Ti impurity at the Sigma 3 (111) symmetric tilt boundary about [1-10] in bcc W, W-site substitution, d = 2.9 Å from the GB plane, GB area per solute 0.70 nm² / r2SCAN meta-GGA (remark: this method missed its lab check) / energy of the segregated solute minus that of the solute on a substitutional site in bulk W 0.23 eV